α-cristobalite SiO2(101) with 4.9 single silanols per nm², reaction O-V(NMe2)3* + H2O + H2O → O-V(NMe2)2(OH)* + HNMe2 + H2O (co-reactant's ligand exchange; following O-H* + V(NMe2)4 → O-V(NMe2)3* + HNMe2; the grafted V is bonded to one O of the surface), 1.63 nm² cell by r²SCAN+rVV10 (remark: the reference surface isn't in its lowest form; the reference surface relaxed to a lower form) → d(H–O) at the TS (bond formed) 1.47 Å, d(H–N) at the TS (bond formed) 1.36 Å, d(V–O) at the TS (bond formed) 2.16 Å, R(O-H) in the transition-state geometry, shorter of the two bonds broken 1.04 Å, transition-state interatomic distance of the O–H bond broken in the reaction, larger of two values 1.15 Å, TS bond length of the V–N bond that is cleaved 2.04 Å